Calculated properties

Formula & System & Theory & Remark & Thermochemical threshold E$_{th}$(0 K) [eV] \\
\hline
gas-phase dissociative electron attachment e⁻ + Si(CH2Ph)F3 → Si(CH2Ph)F2 + F⁻ & - & B2GP-PLYP-D3(BJ)//ωB97X-D3(BJ) & not checked against measurements & 3.59 \\
the gas-phase dissociative electron attachment e⁻ + CH3OO → OCH3⁻ + O & parent molecule: methylperoxyl radical & CCSD(T)//ωB97X-D3(BJ) & not checked against measurements & 0.99 \\
gas-phase dissociative ionization e⁻ + AlH2Et → AlHEt⁺ + H + 2 e⁻ & - & ωB97M-V//ωB97X-D3(BJ) & not checked against measurements & 10.03 \\
gas-phase dissociative ionization e⁻ + GeMe2Br2 → GeMe2Br⁺ + Br + 2 e⁻ & - & B2GP-PLYP-D3(BJ)//ωB97X-D3(BJ) & not checked against measurements & 10.47 \\
gas-phase ion-pair formation e⁻ + AlH(NEtMe2) → Al(NEtMe2)⁺ + H⁻ + e⁻ & - & CCSD(T)//ωB97X-D3(BJ) & not checked against measurements & 7.01 \\
H atom elimination from TeH(CF$_3$) upon gas-phase electron capture to leave the Te(CF$_3$)⁻ anion & - & PBE0-D3(BJ)//ωB97X-D3(BJ) & not checked against measurements & 0.13 \\
gas-phase electron-impact dissociative ionization Si(SiCl$_3$)Cl + e⁻ → Cl⁺ + Si(SiCl$_3$) + 2e⁻ & - & PBE0-D3(BJ)//ωB97X-D3(BJ) & not checked against measurements & 17.08 \\
gas-phase electron-impact dissociative ionization e + Mo(C$_6$H$_6$)(CO)$_3$ → Mo(C$_6$H$_6$)(CO)$_2$⁺ + CO + 2e & - & PBE0-D3(BJ)//ωB97X-D3(BJ) & not checked against measurements & 9.22 \\
OsI2⁻ + I dissociation channel of electron attachment to an isolated OsI3 molecule & - & B2GP-PLYP-D3(BJ)//ωB97X-D3(BJ) & not checked against measurements & -0.53 \\
the gas-phase dissociative electron attachment e⁻ + AsOCl3 → AsCl3 + O⁻ & - & PBE0-D3(BJ)//ωB97X-D3(BJ) & not checked against measurements & 1.51 \\
gas-phase ion-pair formation e⁻ + Ge(OH)(dmap) → Ge(OH)⁻ + dmap⁺ (rearranged) + e⁻ & dmap: 1-dimethylamino-2-propoxo & ωB97M-V//ωB97X-D3(BJ) & not checked against measurements & 8.68 \\
gas-phase dissociative electron attachment e⁻ + nHexNH2 → CH3CH2CH2CH2CH2CH2NH⁻ + H & parent molecule: hexylamine & r²SCAN-D4//ωB97X-D3(BJ) & not checked against measurements & 3.43 \\